Computed values

Ru(CH3C(O)CHC(CH2)O)(acac) adsorbed on Ru(10-15), acac: acetylacetonate | rev-vdW-DF2 | shortest ruthenium-ruthenium bond from adsorbate to surface 2.47 Å | shortest interfacial C–Ru bond, adsorbate C to surface Ru 2.17 Å | shortest interfacial O–Ru bond, adsorbate O to surface Ru 1.96 Å | longest C-C bond length in the adsorbate 1.51 Å | longest Ru-O bond length in the adsorbate 2.13 Å | longest C-O bond length in the adsorbate 1.35 Å